Task: estimate the HSE06 + transition-state theory with a kT/h prefactor result for a C dangling bond back-bonded to three Si atoms near the interface of SiO2 on the polar faces of 4H-SiC (model 4) (0.7 Å into the 4H-SiC from interface 2, the C face, (000-1), of 4H-SiC against SiO2, total charge 0, reaction: C• + H2 → C-H + H) (remark: one path at one site in one model; this method missed its lab check).
Answer: log10(k_f/s⁻¹) with zero-point energy correction at 125 °C 9.1, log10(k_f/s⁻¹) with zero-point energy correction at 400 °C 10.9, common logarithm of the zero-point-corrected back-reaction rate in s⁻¹ at 125 °C 9.5 and common logarithm of the zero-point-corrected back-reaction rate in s⁻¹ at 400 °C 11.1

Task: estimate the HISS + transition-state theory with a kT/h prefactor result for a Si dangling bond (backed by three Si, a centre of the Pb family) near the interface of SiO2/Si0.75Ge0.25(110) interface with the Si0.75Ge0.25 strained to Si (0.7 Å into the Si0.75Ge0.25 from interface 2, total charge 0, reaction: Si-H + H′2 → Si-H′ + HH′) (remark: one path at one site in one model; the same calculation in HSE06 missed its lab check).
Answer: log10(k_f/s⁻¹) with zero-point energy correction at 125 °C -19.9, log10(k_f/s⁻¹) with zero-point energy correction at 400 °C -6.3, common logarithm of the zero-point-corrected back-reaction rate in s⁻¹ at 125 °C -19.9 and common logarithm of the zero-point-corrected back-reaction rate in s⁻¹ at 400 °C -6.3

Task: estimate the RPBE + transition-state theory with a kT/h prefactor result for a normal As-As bond close to the interface between Al2O3 and the As-terminated In0.5Ga0.5As(001) surface (1.2 Å into the In0.5Ga0.5As from interface 1, the upper As-terminated (001) face of In0.5Ga0.5As against Al2O3, total charge 0, reaction: among the atoms of As-As + NH3, a step that breaks As-Al, O-Al and N-H and forms As-H) (remark: one path at one site in one model; a more direct path may be much lower; the reactants have a lower arrangement; not checked against measurements).
Answer: log10(k_f/s⁻¹) with zero-point energy correction at 125 °C 0.7 and log10(k_f/s⁻¹) with zero-point energy correction at 400 °C 5.9

Q: What does r2SCAN+rVV10 + transition-state theory with a kT/h prefactor give for an O₂Ge≡Ge• centre near the GeO2/Ge(001) interface, model 2 (1.1 Å into the amorphous GeO2 from interface 1, total charge 0, reaction: Ge-H + HF → Ge-F + H2) (remark: one path at one site in one model; not checked against measurements)?
A: The log10(k_f/s⁻¹) with zero-point energy correction at 125 °C is -5.3, the log10(k_f/s⁻¹) with zero-point energy correction at 400 °C is 2.4, the common logarithm of the zero-point-corrected back-reaction rate in s⁻¹ at 125 °C is -2.2 and the common logarithm of the zero-point-corrected back-reaction rate in s⁻¹ at 400 °C is 4.2.

Q: What does HISS + transition-state theory with a kT/h prefactor give for a Si dangling bond (backed by two Si and one O) near the interface of Al2O3 on Si(001) (0.6 Å into the Si from interface 2, the lower (001) face of Si against Al2O3, total charge 0, reaction: Si-H + H2O → Si-OH + H2) (remark: one path at one site in one model; not checked against measurements)?
A: The log10(k_f/s⁻¹) with zero-point energy correction at 125 °C is -5.3, the log10(k_f/s⁻¹) with zero-point energy correction at 400 °C is 2.4, the common logarithm of the zero-point-corrected back-reaction rate in s⁻¹ at 125 °C is -10.1 and the common logarithm of the zero-point-corrected back-reaction rate in s⁻¹ at 400 °C is -0.4.

Q: What does r2SCAN + transition-state theory with a kT/h prefactor give for near-interface Si dangling bond (back bonds: 2 N, 1 O) in Si4O5N2 on Si(001) (1.9 Å into the amorphous Si4O5N2 from interface 1, total charge 0, reaction: Si-F + H2O → Si-OH + HF) (remark: one path at one site in one model; not checked against measurements)?
A: The log10(k_f/s⁻¹) with zero-point energy correction at 125 °C is -10.8, the log10(k_f/s⁻¹) with zero-point energy correction at 400 °C is -0.9, the common logarithm of the zero-point-corrected back-reaction rate in s⁻¹ at 125 °C is -7.4 and the common logarithm of the zero-point-corrected back-reaction rate in s⁻¹ at 400 °C is 1.1.

Task: estimate the RPBE + transition-state theory with a kT/h prefactor result for a Si dangling bond (backed by three Si, a centre of the Pb family) near the interface of SiO2 on Si(001) (0.9 Å into the Si from interface 1, total charge 0, reaction: Si-F + H2O → Si-OH + HF) (remark: one path at one site in one model; the reactants have a lower arrangement; not checked against measurements).
Answer: log10(k_f/s⁻¹) with zero-point energy correction at 125 °C 5.1 and log10(k_f/s⁻¹) with zero-point energy correction at 400 °C 8.5

Q: What does RPBE + transition-state theory with a kT/h prefactor give for an interfacial Ge dangling bond (Si₂Ge back-bonds) at SiO2 on unstrained Si0.5Ge0.5(001) (0.9 Å into the Si0.5Ge0.5 from interface 1, total charge 0, reaction: Ge-H → bare Ge + H in a nearby bond) (remark: one path at one site in one model; the same calculation in HSE06 missed its lab check)?
A: The log10(k_f/s⁻¹) with zero-point energy correction at 125 °C is -10.4 and the log10(k_f/s⁻¹) with zero-point energy correction at 400 °C is -0.6.

Q: What does r2SCAN + transition-state theory with a kT/h prefactor give for an O vacancy near the interface of orthorhombic HfO2(100) on amorphous SiO2 (1.9 Å into the amorphous SiO2 from interface 1, total charge 0, reaction: Si-Si + H2 → Si-H + H-Si) (remark: one path at one site in one model; may include a change elsewhere in the stack; not checked against measurements)?
A: The log10(k_f/s⁻¹) with zero-point energy correction at 125 °C is -17.4 and the log10(k_f/s⁻¹) with zero-point energy correction at 400 °C is -4.8.

Q: What does HISS + transition-state theory with a kT/h prefactor give for a near-interface Si dangling bond backed by three N, Si3N4 on the polar faces of Al0.25Ga0.75N (1.0 Å into the amorphous Si3N4 from interface 2, the N face, (000-1), of Al0.25Ga0.75N against Si3N4, total charge 0, reaction: Si-H + HCl → Si-Cl + H2) (remark: one path at one site in one model; not checked against measurements)?
A: The log10(k_f/s⁻¹) with zero-point energy correction at 125 °C is 4.0, the log10(k_f/s⁻¹) with zero-point energy correction at 400 °C is 7.9, the common logarithm of the zero-point-corrected back-reaction rate in s⁻¹ at 125 °C is 2.7 and the common logarithm of the zero-point-corrected back-reaction rate in s⁻¹ at 400 °C is 7.1.

Q: What does HSE06 + transition-state theory with a kT/h prefactor give for oxygen vacancy (V_O) in the vicinity of the Al2O3/GaN(0001) interface (2.7 Å into the amorphous Al2O3 from interface 1, the Ga face, (0001), of GaN against Al2O3, total charge +2, reaction: H in the O vacancy + H on a nearby anion → the vacancy + H2) (remark: one path at one site in one model; not checked against measurements)?
A: The log10(k_f/s⁻¹) with zero-point energy correction at 125 °C is 11.0, the log10(k_f/s⁻¹) with zero-point energy correction at 400 °C is 12.0, the common logarithm of the zero-point-corrected back-reaction rate in s⁻¹ at 125 °C is 5.2 and the common logarithm of the zero-point-corrected back-reaction rate in s⁻¹ at 400 °C is 8.6.

Task: estimate the r2SCAN+rVV10 + transition-state theory with a kT/h prefactor result for an O vacancy near the interface of HfO2/SiO2 on Si0.75Ge0.25(001) strained to Si (0.3 Å into the Si0.75Ge0.25 from interface 1, the upper (001) face of Si0.75Ge0.25 against SiO2, total charge 0, reaction: Si-Si + H2 → Si-H + H-Si) (remark: one path at one site in one model; not checked against measurements).
Answer: log10(k_f/s⁻¹) with zero-point energy correction at 125 °C -16.6, log10(k_f/s⁻¹) with zero-point energy correction at 400 °C -4.3, common logarithm of the zero-point-corrected back-reaction rate in s⁻¹ at 125 °C -5.5 and common logarithm of the zero-point-corrected back-reaction rate in s⁻¹ at 400 °C 2.3

Task: estimate the r2SCAN + transition-state theory with a kT/h prefactor result for a Si₂Ge≡Si• defect at a HfO2/SiO2 dielectric on Si0.5Ge0.5(001) pseudomorphic to Si (0.5 Å into the Si0.5Ge0.5 from interface 1, the upper (001) face of Si0.5Ge0.5 against SiO2, total charge 0, reaction: Si-H → bare Si + H in a nearby bond) (remark: one path at one site in one model; the same calculation in HSE06 missed its lab check).
Answer: log10(k_f/s⁻¹) with zero-point energy correction at 125 °C -17.2 and log10(k_f/s⁻¹) with zero-point energy correction at 400 °C -4.7